r2SCAN gives Mn diffusing by the vacancy mechanism in Ti₂N (space group P4₂/mnm, No. 136) (substitutional on the Ti site, paired with V_Ti) (remark: not checked against measurements; activation energies built on it missed their lab check) a migration barrier within the (001) plane of 2.34 eV, an upper limit on the migration energy for diffusion in all three dimensions of 2.40 eV and an energy of the highest solute–vacancy exchange transition state above the lowest-energy solute–vacancy pair of 1.64 eV.

ωB97M-V/SMD//B3LYP-D4 predicts that zinc–oxygen bond breaking in Zn(OH)(H₂O)₂–OIn(OH)₂(H₂O) on reaction with HCl in water (cluster model of an oxide of indium, gallium, zinc or tin, for example IGZO or ITO) (reactants plus 3 explicit H2O, preformed etchant complex conc. 1 M, incoming group attaches to the metal first) (remark: this method missed its lab check; includes the metal's uptake of water; the metal may hold too few waters; forms with a further bridge, which can be much lower, were left out) has an E_el(reactant complex) − E_el(separated reactants) of -124.0 kJ mol⁻¹, an electronic energy of the first saddle point (Zn–Cl bond formation) measured from the separated reactants of -124.0 kJ mol⁻¹, an electronic energy of the intermediate (bond intact, new non-water ligand on the metal) relative to separated reactants of -151.0 kJ mol⁻¹, an electronic energy of TS2 (Zn-O bond cleavage) relative to the separated reactants of -121.0 kJ mol⁻¹ and a product complex (PC) electronic energy relative to infinitely separated reactants of -141.6 kJ mol⁻¹.

PBEsol gives Ga:HfO₂ in the non-polar Pbcn phase, with Ga on 18.8% of cation sites and compensating V_O on 4.69% of O sites (unstressed, disorder represented by a single Hf₂₆Ga₆O₆₁ quasirandom cell) (remark: not checked against measurements) a smallest pseudocubic lattice constant of 4.870 Å, a pseudocubic lattice parameter b_pc, with a_pc ≤ b_pc ≤ c_pc of 5.156 Å and a pseudocubic long-axis length of 5.661 Å.

PBE0-D3(BJ)//ωB97X-D3(BJ) gives gaseous GeH2Me (name: dihydrido(methyl)germanium) (remark: not checked against measurements) a VIE of 8.16 eV, an adiabatic IP of 7.31 eV, an EA (vertical) of 0.68 eV, an adiabatic electron affinity (AEA) of 1.33 eV and a vertical detachment energy of the anion of 1.84 eV.

r2SCAN gives a N substitutional on F (N_F) in α-AlF₃ (space group R-3c, No. 167) (remark: this charge state isn't settled) a d_min(N–F), q = +3 of 1.38 Å, a N off-site displacement, q = +3 of 1.33 Å, a d_min(N–Al), q = +1 of 2.23 Å and a N off-site displacement, q = +1 of 0.47 Å.

PBEsol + Landauer transport predicts that the interstitially O-doped asymmetric Σ75 52.2° (3 -4 0)/(2 -11 10) GB of CsCl-type RuAl (stability rank 41 (of 127 sites, from the most stable down) by ML interatomic potential, 0.75 solute atoms per nm² of area) (remark: the same calculation in r2SCAN missed its lab check on pure metals' clean boundaries) has a ΔRA relative to the clean boundary of 0.131 fΩ m², an AR of 1.41 fΩ m², an average probability that an electron coming from the (3 -4 0) grain is reflected of 65.7 %, an average probability that an electron coming from the (2 -11 10) grain is reflected of 65.8 % and a Landauer–Büttiker conductance per unit area of 0.4667 ×10¹⁵ S/m².

LAK on r²SCAN geometries gives an O atom (bonded to 1 In, 1 Ga and 2 Zn; to 1 In, 1 Ga and 1 Zn without the defect; 3.89 Å from the defect) at interstitial H (charge +1; as a hydroxyl; nearest metals Zn at 2.3 Å, In at 2.5 Å, In at 2.6 Å, Ga at 2.8 Å and Zn at 3.0 Å) in InGaZnO₄ (amorphous) (remark: such values missed their lab check; a learned potential made the glass) a ¹⁷O C_Q of -2.59 MHz.

rev-vdW-DF2 gives gaseous Ga(C11H24NOS)3 (C11H24NOS has SMILES CCN(CC)CC([O-])CSC(C)(C)C) (from the crystal with space group P-1, 2 formula units per primitive cell) a molecular dipole moment of 0.46 D, an average Ga–O bond length of 1.868 Å and an average Ga–N bond length of 2.215 Å.

ωB97X-D3(BJ) gives gaseous Ga(NEt2)2 (name: bis(diethylamido)gallium) a zero-point energy correction of 7.578 eV.

r²SCAN+rVV10 predicts that tetragonal (P42/nmc) HfO2 with uncompensated vacancies on 1.56% of the O sites (stress-free, Hf32O63 cell) (remark: not checked against measurements) has a tr(ε_∞)/3 of 4.92.

harmonic transition-state theory on RPBE//rev-vdW-DF2 gives H₂_ads + Br_ads -> HBr_ads + H_ads on TiN(100) (mixed N/Ti-terminated) (remark: freeing the products takes more than this barrier; a reactant or product has no intact minimum) a lg(k_f/s⁻¹) at 200 °C, site-normalised, unit coverages of -7.1, a lg(k_f/s⁻¹) at 300 °C, site-normalised, unit coverages of -3.7 and a lg(k_f/s⁻¹) at 400 °C, site-normalised, unit coverages of -1.3.

RPBE gives a single Cu adatom on two layers of pseudomorphic Nb on Ta(110) (remark: the same calculation in r2SCAN+rVV10 missed its lab check on metal adatoms; the added element's arrangement is assumed) an adatom adsorption energy E_ads (gas-phase atom as zero, negative if bound) of -2.987 eV.

r²SCAN+rVV10 predicts that a shorted KNbO₃ FeCAP (P4mm phase, (001) orientation) with RuO₂-terminated SrRuO₃(001) on both sides (17 cation planes thick, ending in KO, cubic perovskite SrRuO3 strained to fit the film, abrupt single-domain model, at the interface that the polarization points toward) (remark: not checked against measurements) has an interlayer spacing between the last cation layer of the film and the first electrode layer of 1.95 Å, an interface-plane rumpling on the electrode side of 0.11 Å, a total Bader charge in the interface-side half of the electrode slab of -0.02 e/nm², a ⟨q_Bader⟩ of the film's outermost O atoms of -1.09 e and a signed distance from the film's outermost cation plane to its outermost oxygen atom (outward positive) of -0.10 Å.

B2GP-PLYP-D3(BJ)//ωB97X-D3(BJ) predicts that the reaction PO(OH)(g) → P(OH)(g) + O(g) (remark: not checked against measurements) has a bond strength (BDE, 0 K) of 7.00 eV.

r²SCAN+rVV10 predicts that a slab model of the antipolar orthorhombic Pbca Hf₀.₅Zr₀.₅O₂ (211) surface (free-standing, 5 cation layers) (cations ordered in alternating Hf and Zr planes, 8 H₂O added to each face of the 90 Å² surface cell, Miller indices for a 10.0 × 5.2 × 5.1 Å cell) (remark: not checked against measurements; some molecules are loosely bound and turn easily; sensitive to the arrangement of H) has a ⟨d(OH–cation)⟩ for OH shared by 2 cations (lower-vacuum-level surface) of 2.16 Å, a ⟨q_Bader⟩ for OH coordinated by 2 cations on the lower-E_vac surface of -0.70 e, a mean Bader charge of H2O bound to no cations (at the face with the lower vacuum level) of 0.00 e, an average bond length d of H₂O with 1 cation neighbor on the lower-vacuum-level side of 2.33 Å and an average Bader charge q(H₂O) at sites with 1 nearest-neighbour cation on the face of lower vacuum level of 0.01 e.

optB88-vdW//PBE0-D3(BJ) gives the gas-phase reaction ZnI2 → Zn + I2 (remark: not checked against measurements) a ΔH_r(T = 298 K) of 225.0 kJ mol⁻¹.

r²SCAN+rVV10//rev-vdW-DF2 gives N2H4 adsorbed on Mo(110) precovered with 2.3 (Cp) per nm² (1.75 nm² cell) (remark: the same calculation in rev-vdW-DF2 missed its lab check on clean surfaces) an E_ads (negative if bound) of -1.36 eV.

RPBE//rev-vdW-DF2 gives COH adsorbed on Al/Sc-terminated Al3Sc(111) (remark: the same calculation in rev-vdW-DF2 missed its lab check) an E_form (ref. CH₄(g), H₂O(g), H₂(g)) of 2.81 eV.

r²SCAN with semicore states gives a Zn atom (bonded to 5 O at 1.97 to 2.22 Å) in In-Zn-O in the amorphous phase (In:Zn at. ratio 1:3) (quenched, defect-free, sample ID 2) (remark: such values missed their lab check; a learned potential made the glass) a ⁶⁷Zn NQCC (C_Q) of 22.5 MHz.

HSE06 on r²SCAN geometries gives a Zn atom (bonded to 4 O; to 5 O without the defect; 2.99 Å from the defect) at interstitial H (charge -1; as H on metal; nearest metals In at 1.8 Å, In at 2.0 Å, In at 2.9 Å, Zn at 3.0 Å and Zn at 3.0 Å) in amorphous In-Ga-Zn oxide (In:Ga:Zn = 1:1:2) (remark: such values missed their lab check; a learned potential made the glass; usually not the lowest form at this charge; includes a lasting rearrangement of the glass; the sign means little, as η is near 1) a ⁶⁷Zn NQCC (C_Q) of -11.1 MHz.

HSE06 ΔSCF on r²SCAN+rVV10 geometries gives an F atom (in C4F6; bonded to C; F-C 1.31 Å; one of 3 alike) of reacted hexafluorobutadiene (turned into C5H3F6 (with CH3 from the slab, on Si)) on α-cristobalite SiO₂ (101) with a trimethylsiloxy grafting density of 2.4 nm⁻² and a surface OH density of 2.4 nm⁻² (areal coverage of 0.61 per square nanometer) (remark: not checked against measurements; one of several forms of this termination; other products may be lower) a F 1s core-level binding energy shift ΔE_B referenced to F in the 1.31 Å F–C bond of the free C₄F₆ molecule of -1.75 eV.

DD-PBE0 predicts that interstitial O in amorphous In-Ga-Zn oxide (In:Ga:Zn = 2:1:2) (at a site where it rests at charge 0 as a peroxide ion, with O bonded to Zn at 1.95 Å, In at 2.14 Å, and O bonded to In at 2.17 Å, In at 2.34 Å) (remark: a learned potential made the glass; not checked against measurements, and a related check on crystals missed; a single hole may be bound too weakly; one site in one model) has a (0/-1) defect level below the bottom of the conduction band of 0.45 eV, a (-1/-2) defect level below the bottom of the conduction band of 1.39 eV, a (0/-1) defect level above the top of the valence band of 2.77 eV and a (-1/-2) defect level above the top of the valence band of 1.83 eV.

r²SCAN on r²SCAN+rVV10 geometries gives the reaction Al-O + NH3 → Al-NH2 + H-O of one molecule with one Al-O bond in amorphous Zr2Al2O7 (lowest found in a search over such bonds) (remark: barely checked against measurements; a learned potential made the glass; probably about 0.2 eV too low, to judge by coupled cluster on molecules; the search is unsure in glasses with a metal; the attacked bond doesn't fully break) a transition-state energy relative to the gas-phase molecule and pristine glass of 1.32 eV.

RPBE ΔSCF on r²SCAN+rVV10 geometries gives an I atom (bonded to 3 Ru of the surface) of reacted SiI4 (split into I3Si (on Ru) and I (on Ru)) on H_fcc/Ru(0001) at θ_H = 1 (areal coverage of 0.99 per square nanometer) (remark: its lab check passed, but had no case like this; other products may be lower) an I 3d5/2 core-level binding energy (CLBE, Fermi-level reference, aligned to one measured peak) of 619.56 eV.

ωB97M-V without VV10//ωB97X-D3(BJ) gives gaseous TaBr5 (name: tantalum pentabromide) a molecular dipole moment of 0.01 D.

rev-vdW-DF2//r²SCAN+rVV10 predicts that the etch step CH3Cl(g) → CH3 (on 1 O) + Cl (on 2 In) (CH3Cl breaking its C-Cl bond) on bixbyite-structured In₂O₃ (111) surface without adsorbates (supercell cross-section 1.78 nm²) (remark: not checked against measurements) has an adsorption energy ΔE_ads of the unreacted species (more negative = more strongly bound) of -0.71 eV and a product energy relative to the separated reactants of -1.75 eV.

r²SCAN ΔSCF predicts that an O interstitial adjacent to a Si substitutional on Zr (Oᵢ–Si_Zr) in baddeleyite (ZrO₂) (charge 0, atom: Si with 5 O at 1.66 to 1.80 Å, part of the defect) (remark: such values missed their lab check; the frozen core may make Si's shifts 10 to 20% too large) has a Si 2p binding energy minus that of silicon substituting for zirconium in charge state 0 of 0.05 eV, an initial-state Si 2p binding-energy shift with respect to the Si_Zr defect with charge 0 of 0.22 eV and a final-state screening term in ΔE_B(Si 2p) relative to Si_Zr(q = 0) of -0.17 eV.

HSE06 (partly with r²SCAN force constants) + T-matrix and Boltzmann transport gives an interstitial As atom (Asᵢ) in α-Al₂O₃ (space group R-3c, No. 167) (+3 charge state, 1 × 10²⁰ defects per cm³, excluding scattering by free carriers, isotropic average) (remark: the same calculation in r2SCAN missed its lab check on dopants that give free carriers; the defect's scattering is probably a little low) a reduction in lattice thermal conductivity at 300 K of 34 % and a 1/κ_defective − 1/κ_pristine at 300 K of 14 m K/kW.

HSE06 on r²SCAN+rVV10 geometries predicts that w-GaN:B with B at 8.33% of cation sites ((0001) thin film, in-plane biaxial strain 0%, one Ga₄₄B₄N₄₈ quasirandom supercell, homogeneous ferroelectric switching along the path through the planar h-BN-like configuration) (remark: not checked against measurements) has a ΔE_sw (switching barrier) of 476.8 meV per formula unit.

ωB97X-D3(BJ) predicts that gaseous MoOS2⁺ (doublet, rearranged, cation of: oxodisulfidomolybdenum) has a R_Mo–O of 1.628 Å and a distance between the closest pair of molybdenum and sulfur atoms of 2.297 Å.

LAK ΔSCF on r²SCAN geometries predicts that an In atom (with a share of the trapped electrons; neighbours O at 2.16, 2.22 and 2.26 Å; H at 2.28 Å; nearest metal In at 2.80 Å; 1.71 Å from the defect) at an O vacancy holding one H (charge -1; as H on metal; the missing O was bonded to 2 In and 1 Zn; nearest metals In at 1.7 Å, In at 2.1 Å, Zn at 2.1 Å, In at 3.4 Å and In at 3.5 Å) in amorphous In-Ga-Zn-O (In:Ga:Zn = 4:2:3) (remark: not checked against measurements; a learned potential made the glass; metals trap two of the electrons, and in HSE06 such forms are almost never as stable as charge +1; without the cell's charged background, about 0.2 eV higher per unit of positive charge) has an In 3d core-level shift (CLS) from the mean In binding energy in the pristine film of 0.19 eV.

r²SCAN+SOC gives La₇Ir₃ (space group P6₃mc, No. 186) (geometry optimized at the r²SCAN level) a product of bulk resistivity and electron mean free path for current along a, with constant mean free path of 45.0 ×10⁻¹⁶ Ω m², a ρλ along the c axis at constant λ of 22.2 ×10⁻¹⁶ Ω m² and a resistivity × mean free path (constant MFP, based on direction-averaged conductivity) of 33.6 ×10⁻¹⁶ Ω m².